Simulation summary

When SnSi<sub>2</sub>O<sub>6</sub> in C222 is calculated with TPSSh (remark: doubtful: it includes the strain energy of another functional's geometry), the ΔE<sub>mix</sub> vs. P6222 SiO<sub>2</sub> and P6222 SnO<sub>2</sub> is 3.634 meV atom⁻¹.